{"compound": "6-layer MoS₂ film with layer sequence AbA BcB AbA BcB CaC AbA (anion sites in capitals, lettered from the bottom)", "system": "sites labeled bottom to top, uppercase for anions and lowercase for cations", "method": "optB86b-vdW", "remark": "not checked against measurements; this method probably binds layers somewhat too strongly", "interlayer adhesion energy per interface [meV Å⁻²]": 25.23}
{"compound": "wurtzite beryllium oxide", "system": "boron-on-beryllium substitution paired with a hydrogen interstitial, charge 0, Cs symmetry, atom: the defect's B, with 1 H and 3 O as neighbours", "method": "r2SCAN", "largest principal self-force constant with all other atoms frozen [eV/Å²]": 42.0, "on-site IFC (intermediate axis, other atoms fixed) [eV/Å²]": 28.1, "on-site force constant along the softest direction (all other atoms fixed) [eV/Å²]": 26.9}
{"compound": "SiO2 on the polar faces of 4H-SiC", "system": "Si atom (bonded to 1 H at 1.46 Å and 3 C at 1.87 to 1.92 Å; bonded to the added H; 0.8 Å into the 4H-SiC from the interface at the Si face (0001) of 4H-SiC) at an O vacancy with added 2 H (charge 0; 1.0 Å into the amorphous SiO2 from the interface at the Si face (0001) of 4H-SiC) in a stack", "method": "PBEsol ΔSCF on HSE06 geometries", "remark": "atoms' shifts narrowly missed their lab check; one small model of the interface; the frozen core made Si's shifts 12% too large in test molecules", "Si 2p XPS chemical shift from the mean binding energy in the defect-free 4H-SiC interior [eV]": -0.20, "ΔE_init(Si 2p) relative to the mean binding energy inside defect-free 4H-SiC [eV]": -0.36, "final-state term of ΔBE(Si 2p) vs. avg. BE inside defect-free 4H-SiC [eV]": 0.16}
{"compound": "aqueous cleavage of the Si-Sb bond of Si(OH)3-SbH2 (a cluster model of antimony-doped silicon) by HF", "system": "3 additional explicit H₂O, etchant at 1 mol L⁻¹, associative reaction path", "method": "PBE0-D3(BJ)/SMD//B3LYP-D4", "remark": "this method missed its lab check", "relative Gibbs energy of the post-reaction complex (25 °C, separated reactants as zero) [kJ/mol]": -76.3}
{"compound": "metal-insulator-metal stack of monoclinic (010) HfO₂ with (001) TiN electrodes and an additional oxygen dose of 7.5 × 10¹⁴ atoms/cm²", "system": "O atom (bonded to 3 Hf at 2.03 to 2.08 Å; 0.2 Å from the defect's centre; 4.2 Å into the monoclinic HfO2(010) from the electrode's outer plane) at an O vacancy (4.1 Å into the monoclinic HfO2(010) from the electrode's outer plane) in a stack", "method": "LAK ΔSCF on r2SCAN geometries", "remark": "atoms' shifts narrowly missed their lab check; one small model of the interface; includes a wider rearrangement of the stack; atoms move off their sites; the defect has rebonded away from its first site; a lower structure may be missing; the shift's zero is unsure by a few tenths of an eV", "O 1s BE shift (zero at the mean line of defect-free monoclinic HfO₂(010), 3–5.5 Å from the metal) [eV]": 0.01}
{"compound": "baddeleyite-type hafnium oxide", "system": "magnesium-on-hafnium substitution paired with a hydrogen interstitial, spin state with total moment 1 μB for defect charge -2 and 0 μB for defect charge -3, metastable form of the defect at charge -2", "method": "HISS", "remark": "one charge is never the lowest (negative U); the pair isn't bound at some charges; one vibration describes it poorly; the carrier changes its orbital on the way; other motions may carry the capture; the host also self-traps holes; such barriers missed their lab check, and real ones can be far lower", "nonradiative hole capture barrier in the Marcus approximation, charge state -3 before capture [eV]": 0.12}
{"compound": "hydroxylated hexagonal La₂O₃(0001) with a surface OH concentration of 10.0 × 10¹⁴ cm⁻²", "system": "Ti atom (in C4H12N2Ti; bonded to 2 N, and to 2 O of the surface) of the adsorbed product of the step O-H* + O-Ti(NMe2)3* → (O)2Ti(NMe2)2* + HNMe2 (earlier: Ti(NMe2)4 binds at O-H and loses NMe2 as HNMe2), 0.83 nm⁻² coverage", "method": "r2SCAN ΔSCF on r2SCAN+rVV10 geometries", "remark": "not checked against measurements; one of several forms of this termination; the surface is metastable, as it has a lower form; the product may have lower forms; a little less sure, as it converged slowly; less sure for a transition metal in a compound", "core-level Ti 2p3/2 binding-energy shift (relative to Ti bonded to 4 N in gaseous Ti(NMe2)4) [eV]": -0.97, "final-state (screening) part of the Ti 2p3/2 shift (relative to Ti bonded to 4 N in gaseous Ti(NMe2)4) [eV]": -0.46}
{"compound": "amorphous Ga-Zn oxide (Ga:Zn = 2:1)", "system": "O atom (bonded to 2 Ga and 1 Zn at 1.85 to 2.02 Å), defect-free, quenched sample 6", "method": "LAK on r2SCAN geometries", "remark": "such values missed their lab check; a learned potential made the glass", "¹⁷O quadrupolar coupling constant C_Q [MHz]": 4.91}
{"compound": "gaseous BCl2I", "system": "name: dichloroiodoborane", "method": "G0W0@ωB97X-D3(BJ)//ωB97X-D3(BJ)", "remark": "not checked against measurements", "ionisation energy of occupied level 9, counted from the highest, degenerate levels grouped [eV]": 21.8, "ionisation energy of occupied level 10, counted from the highest, degenerate levels grouped [eV]": 25.9, "ionisation energy of occupied level 11, counted from the highest, degenerate levels grouped [eV]": 26.9}
{"compound": "α-cristobalite SiO₂(101) with a single-silanol density of 4.9 nm⁻²", "system": "band of the bend of OH bonded to Si (mixed with the Si-O stretch of OH bonded to Si; the 3rd highest in wavenumber of 3 such; 2 modes per cell) at the reacting site after the step O-H* + Si(nPr)(OMe)3 → O-Si(OMe)3* + C3H8, supercell cross-section 1.6 nm²", "method": "rev-vdW-DF2", "remark": "such values missed their lab check in r2SCAN+rVV10; the product may have lower forms", "intensity-weighted ⟨ν̃_harm⟩ [cm⁻¹]": 890}
{"compound": "silicon carbide", "space_group": "F-43m", "system": "niobium on the silicon sublattice at the C-core 30° Shockley partial dislocation, Burgers vector 1/6⟨112⟩, line along ⟨110⟩, glide plane (111), core structure: glide set, with its core atoms paired along the line, one defect per 12.3 Å of line", "method": "r2SCAN", "remark": "this method missed its lab check in Si", "Eb to the dislocation (Eb > 0 attractive), EF − E_VBM = 0.49 eV [eV]": 0.94, "Eb to the dislocation (Eb > 0 attractive), EF − E_VBM = 1.72 eV [eV]": 1.87}
{"compound": "amorphous phase of In-Ga-Zn-O with 5:1:6 cation stoichiometry", "system": "O atom (bonded to 1 Ga and 2 Zn; 3.88 Å from the defect) at interstitial H (charge -1; as a hydroxyl; nearest metals Zn at 2.4 Å, In at 2.4 Å, Zn at 2.4 Å, In at 2.5 Å and Zn at 2.9 Å)", "method": "HSE06 on r2SCAN geometries", "remark": "such values missed their lab check; a learned potential made the glass; the structure isn't a minimum in HSE06; it may ionize in a larger cell; metals trap two of the electrons, and in HSE06 such forms are almost never as stable as charge +1", "¹⁷O quadrupolar coupling constant C_Q [MHz]": 5.74}
{"compound": "tetragonal ZrO₂:Ge,Ce (P42/nmc, 3.12% Ge and 3.12% Ce relative to all cations)", "system": "fully relaxed, single Zr₃₀GeCeO₆₄ SQS", "method": "r2SCAN", "remark": "not checked against measurements", "mean optical dielectric constant": 5.11}
{"compound": "Aurivillius-phase strontium bismuth tantalate", "space_group": "Cmc2₁", "system": "platinum-on-strontium substitution", "method": "DD-RSH-CAM", "closest platinum–oxygen distance, charge state +2 [angstrom]": 1.94, "Pt displacement from the ideal lattice site, charge state +2 [angstrom]": 0.82, "closest platinum–oxygen distance, charge state 0 [angstrom]": 2.01, "Pt displacement from the ideal lattice site, charge state 0 [angstrom]": 1.79, "closest platinum–oxygen distance, charge state -2 [angstrom]": 2.00, "Pt displacement from the ideal lattice site, charge state -2 [angstrom]": 1.82}
{"compound": "gaseous SbOF", "system": "name: fluorooxoantimony", "method": "binary-encounter-Bethe (BEB) theory on G0W0 levels//ωB97X-D3(BJ)", "remark": "not checked against measurements", "total cross section for ionization by electron impact at 12 eV [Å²]": 0.128, "total cross section for ionization by electron impact at 15 eV [Å²]": 0.795, "total cross section for ionization by electron impact at 20 eV [Å²]": 2.23, "total cross section for ionization by electron impact at 30 eV [Å²]": 4.31, "total cross section for ionization by electron impact at 50 eV [Å²]": 6.18, "total cross section for ionization by electron impact at 70 eV [Å²]": 6.74}
{"compound": "zinc-blende SiGe", "system": "gold-on-silicon substitution, ordered alloy, total magnetic moment 2 μB for q = +1 and 1 μB for q = 0", "method": "r2SCAN + one-dimensional multiphonon theory with HSE06 coupling", "remark": "the spin is unsure; a lower electronic state was found; such values missed their lab check badly, and real capture can be far faster", "hole capture cross-section σp at 300 K via direct multiphonon emission, defect charge q = 0 before capture [cm²]": 2.1e-14}
{"compound": "the aqueous cleavage of the Si-Si bond of Si(OH)3-SiH2BH3⁻ (a cluster model of boron-doped silicon) by water", "system": "3 further explicit waters, in pure water, an alternative to the lowest path found, direct path with no adduct", "method": "DLPNO-CCSD(T)/CBS//B3LYP-D4 plus ωB97M-V/SMD solvation", "remark": "this method missed its lab check", "Gibbs free energy barrier at 25 °C (largest rise from the reactants or any preceding minimum) [kJ/mol]": 175.6}
{"compound": "amorphous phase of In-Ga-Zn-O with 3:2:1 cation stoichiometry", "system": "O atom (neighbours Ga at 1.83 Å (which has 4 O), Zn at 1.94 Å (4 O), In at 2.35 Å (6 O), In at 2.50 Å (6 O); 2.53 Å from the defect) at an O vacancy (charge +2; the missing O was bonded to 2 In and 1 Ga; nearest metals Ga at 2.3 Å, In at 2.5 Å, In at 2.6 Å, Zn at 2.9 Å and In at 3.1 Å)", "method": "LAK ΔSCF on r2SCAN geometries", "remark": "not checked against measurements; a learned potential made the glass; without the cell's charged background, about 0.2 eV higher per unit of positive charge", "core-electron binding energy shift ΔCEBE of O 1s from the O mean in the defect-free film [eV]": 0.37}
{"compound": "indium gallium zinc oxide", "space_group": "R3m", "system": "gadolinium-on-zinc substitution, ordered structure, charge state +1, phonon-carrier scattering neglected, defect concentration 1×10²⁰ cm⁻³, directionally averaged", "method": "HSE06 (partly with r2SCAN force constants) + T-matrix and Boltzmann transport", "remark": "the same calculation in r2SCAN missed its lab check on dopants that give free carriers; the defect's scattering is probably a little low; the real, disordered material conducts heat much less well; probably a little high, from the phonon mesh", "suppression of the phonon thermal conductivity at 300 K [%]": 31, "thermal resistivity increment ΔW (300 K) [m K/kW]": 18}
{"compound": "OOH adsorbed on Ir(111) precovered with 7.8 CO per nm²", "system": "1.03 nm² cell", "method": "rev-vdW-DF2", "remark": "the layer rearranges into a higher form than its reference, and a lower one may exist; an adsorbed state may be short-lived", "shortest O–Ir bond length between adsorbate and surface [angstrom]": 2.15, "O–O bond length in the adsorbate [angstrom]": 1.51, "d_O–H of the adsorbed species [angstrom]": 0.98}
{"compound": "Al(C₂H₅)₃F* → Al(C₂H₅)₃* + F* step on Al-terminated D0₂₃-ZrAl₃(110)", "method": "r2SCAN+rVV10//rev-vdW-DF2", "remark": "this method puts whole depositions too far uphill", "reaction energy for separately adsorbed reactants and products [eV]": -0.09}
{"compound": "clean (111) surface of silver", "system": "band of the symmetric C-H stretch of CH3 bonded to Si (3 modes per cell) at the reacting site after the step SiMe3(NMe2) → SiMe3* + NMe2*, supercell cross-section 1.2 nm²", "method": "rev-vdW-DF2", "remark": "such values missed their lab check in r2SCAN+rVV10; the product may have lower forms", "intensity-weighted ⟨ν̃_harm⟩ [cm⁻¹]": 2902}
{"compound": "adsorbate-free In₀.₅Ga₀.₅As(110)", "system": "etch step CH2F2(g) → CH2F (on 1 As) + F (on 1 Ga) (CH2F2 breaking its C-F bond), supercell cross-section 1.46 nm²", "method": "r2SCAN+rVV10", "remark": "not checked against measurements; the alloy is an ordered stand-in", "energy barrier from the adsorbed reactants to the transition state [eV]": 0.82, "E(TS) − E(separated reactants) [eV]": 0.41, "activation energy of the reverse reaction [eV]": 1.40, "overall reaction barrier, taken as the greatest climb from any state to one after it [eV]": 0.82}
{"compound": "SiH₄* dissociating to SiH₃* + H* on Co/Si-terminated CoSi(100) at 2.6 acac/nm²", "system": "1.56 nm² cell, acac: acetylacetonate", "method": "harmonic transition-state theory on rev-vdW-DF2", "remark": "this method missed its lab check on clean surfaces' barriers; the barrier may be too high, as the path starts above the reactants' lowest state", "log10 k_fwd (s⁻¹) at 200 °C": 9.0, "log10 k_fwd (s⁻¹) at 300 °C": 9.7, "log10 k_fwd (s⁻¹) at 400 °C": 10.3, "base-10 logarithm of the per-site reverse rate constant in s⁻¹ at 300 °C and unit coverages": 12.5}